Computed values

Formula, Space group, Method, Remark, Excess enthalpy over a mechanical mixture of C2 Cu2Al2SeS3 and C2 Cu2Al2Te3Se [meV per atom]
Cu2Al2TeSeS2, "P1, No. 1", vdW-DF-cx, doubtful: it includes the strain energy of another functional's geometry, 21.84